aqueous Si-Si bond breaking by H2O with the aid of 1,2-diaminoethane for silicon modeled as a Si(SiH3)(OH)2-SiH3 cluster, 3 further explicit waters, etchant at 1 mol/L, an alternative to the lowest path found, associative path; PBE0-D3(BJ)/SMD//B3LYP-D4 (remark: this method missed its lab check); Gibbs energy of activation at 25 °C taken as the largest increase from the reactants or any preceding minimum 59.8 kJ mol⁻¹
zinc-blende GaAs in F-43m, Si on Ga's site next to interstitial H, charge 0, C3v symmetry, local vibrational mode: the highest of 3, mainly a stretch of Si-H; DFT-r2SCAN; fraction of the mode's kinetic energy localized on the defect's H atom 0.97; fraction of the mode's kinetic energy localized on the defect's Si atom 0.03; tilt of the defect H atom's oscillation direction away from ⟨111⟩ 0 °
bare Ru(0001), reaction Ti(NMe2)4 → Ti(NMe2)3* + NMe2* (Ti(NMe2)4 = tetrakis(dimethylamido)titanium) at a full inhibitor layer of butanethiol (bound by BuSH → C4H9S* + ½ H2; 5.7 per nm²), less one molecule per cell,, 1.57 nm² cell, gas at 10 Pa; transition-state theory on optB88-vdW//r2SCAN+rVV10 (remark: not checked against measurements; from a constrained structure, not a true saddle; the final products' energy is unknown; with estimated vibrations); log10 of the net rate per site in s⁻¹ at 150 °C, ignoring competing reactions -55.4; log10 of the net rate per site in s⁻¹ at 250 °C, ignoring competing reactions -46.2; log10 of the net rate per site in s⁻¹ at 350 °C, ignoring competing reactions -39.8
AlCl3/hydroxylated m-HfO2(001), bridging OH density 7.6 nm⁻², coverage 0.95 per nm², intact; RPA@PBEsol//r2SCAN+rVV10 (remark: not checked against measurements; counts from the monomer, though the vapour can be largely dimers; at best metastable, as a reacted form is lower in r2SCAN+rVV10); binding energy to the surface (negative if bound) -2.55 eV